* NaNbBr$_{2}$Cl$_{6}$ (space group P$\bar{1}$, triclinic): r2SCAN+rVV10 wavenumber of the lowest optical phonon at the Γ point -30 cm⁻¹, highest optical phonon frequency for q → 0 including the nonanalytic term 389 cm⁻¹
* Ca$_{3}$SbN (space group P6$_{3}$/mmc, hexagonal): r2SCAN meta-GGA lightest principal electron mass 0.41 m_0, effective electron mass m$_{n}$* in the direction of largest mass 0.49 m_0, DOS effective mass of electrons m$_{de}$ 0.66 m_0, energy of the next band above the CBM at the same k-point, relative to the CBM 0.00 eV, closest approach in energy of the next band to the lowest conduction band in the vicinity of the CBM 0.00 eV, energy separation between the CBM and the opposite-spin conduction band edge 0.00 eV
* monoclinic LaTaO4 (space group P21/c): r2SCAN, of the electrons alone, at long wavelengths RI 2.174, Δn 0.050
* CsGa$_{2}$H$_{7}$ (space group R$\bar{3}$, rhombohedral): r2SCAN+rVV10 formation enthalpy -0.10 eV per atom